DFT results

| Formula | Symmetry | Case | Theory | Remark | Formation energy [eV] |
|---|---|---|---|---|---|
| Ga6N5Sb | Pm | neutral N monovacancy (V_N) (site 5 of 5), 24-atom cell, from the pure elements | DFT-PBEsol | doubtful | 1.81 |